Formula	Space group	System	Functional	Remark	Result	measured
Th2SiAs3	P-4m2	-	r2SCAN meta-GGA	-	magnetization M 0.0 μB/atom	-
LiAuSe	Cmcm	-	HSE06 hybrid DFT	-	theoretical minimum direct band gap 2.75 eV	-
Cl6Cs2CuH	I4/mmm	-	r2SCANh	-	cell volume per atom 27 A^3/atom	-
GeI5La4	C2/m	-	DFT (PBEsol)	-	cell volume per atom 37 A^3/atom	-
Cu2HgSr2	R-3m	-	DFT (PBEsol)	-	density ρ 6.30 g/cc; N(EF) 0.60 per eV per atom	-
ilmenite-type ZnTiO3	R-3	-	r2SCAN meta-GGA	-	enthalpy of formation -2.7 eV per atom	formation enthalpy = -309.1 kcal/mol (298 K)
RbSe2Zr	R-3m	-	r2SCAN+rVV10	-	maximum plasma frequency over all directions 4.14 eV; ωp,mid/ωp,min 4.0	-
N2SrTa	P63/mmc	-	DFT (PBEsol)	-	intrinsic resistivity at 300 K 39 μΩ·cm	-
BaBr3ClPb	Pmc21	-	PBE0	-	theoretical electronic band gap 4.6 eV	-
SiTc	Pm-3m	-	DFT (PBEsol)	-	logarithmically averaged phonon energy ħω_log 19.7 meV; clean-limit London penetration depth 30 nm; clean-limit coherence length 70 nm; superconducting gap variation over the Fermi surface 73 %; electron–phonon coupling constant times mean square phonon energy 395 meV²	-
Sc2Be2P3	R-3m	-	a learned potential, which relaxed it where DFT didn't	-	MLFF-relaxed volume 15.26 A^3/atom; formation energy (MLIP relaxation, no DFT) -1.077 eV per atom; MLIP E_hull (MLIP-relaxed structure) -1 meV/atom	-
FeSbS	P21/c	element: Sb	a learned potential, harmonic, on a structure that the potential relaxed and DFT didn't	-	MLIP-predicted lowest ω_opt(Γ) (< 0 if imaginary) 107 cm-1; highest zone-centre mode wavenumber from an ML force field neglecting LO/TO splitting 419 cm-1; MLIP-predicted frequency of the softest cell-doubling mode (negative for an unstable mode) 82 cm-1; most negative phonon frequency (MLIP, 0 if no imaginary modes) 0 cm-1; MLIP maximum phonon frequency 435 cm-1; average vibrational frequency calculated with a machine-learned force field 250 cm-1	-
BiCI3O2	R32	-	r2SCAN+rVV10	-	cell volume per atom 32 A^3/atom	-
Cl3CsZn	Amm2	-	r2SCAN+rVV10	-	magnetization M 0.0 μB/atom	-
NdO4Pt2	I41/a	-	r2SCAN+rVV10	4f moments left out	magnetization M 0.0 μB/atom	-
Ca4NaPb13Sb2	P4/m	-	r2SCAN meta-GGA	-	magnetization M 0.0 μB/atom	-
AsCoZr	F-43m	-	r2SCAN meta-GGA	-	density ρ 7.65 g/cc; energy above the convex hull of competing phases -3 meV/atom; E_coh 5.32 eV per atom	-
Ba2Bi3K2Rb	I-42m	-	r2SCAN+rVV10	-	enthalpy of formation -0.8 eV per atom	-
NaAlSiO4	P1	no spin	r2SCAN+rVV10	-	theoretical minimum direct band gap 5.07 eV	-
Ca2CrO6Sb	P21/c	-	r2SCAN+U	-	cell volume per atom 11 A^3/atom	-
ArCs2PdBr6	Fm-3m	-	r2SCAN+rVV10	-	theoretical minimum direct band gap 1.41 eV	-
IrMg2Si	P63/mmc	-	r2SCAN meta-GGA	-	enthalpy of formation -0.6 eV per atom	-
CuHg2Mg3Sr3	P-62m	-	a learned potential, Reuss's bound at 300 K, on a structure that the potential relaxed and DFT didn't	-	KR (300 K, MLIP) 31.1 GPa	-
Sc2TaAlC2	P63/mmc	-	r2SCAN meta-GGA	-	solar-weighted absorptance of a planar surface 44 %; LSPR quality factor −ε′/ε″ (λ = 633 nm) 0.08; optical reflectivity at a wavelength of 633 nm 56 %; reflectivity difference ΔR between polarisations at λ = 633 nm 10 points; principal plasma energy ratio ħω_p,mid/ħω_p,max 1	-